Calculated properties

[HISS] Ni9Ga2Ge in No. 164: near-Fermi-level density of states (DOS, window half-width ≈ 0.4 eV) = 0.181 states/eV per atom, spin polarization near the Fermi level = 36.24 %, largest local spin magnetic moment μ_spin = 0.589 Bohr magnetons
[HSE06] CaLa2Zn in P4/mmm, +1.6% biaxial strain in the (100) plane (remark: without LO-TO splitting): highest Γ-point phonon frequency = 134 cm-1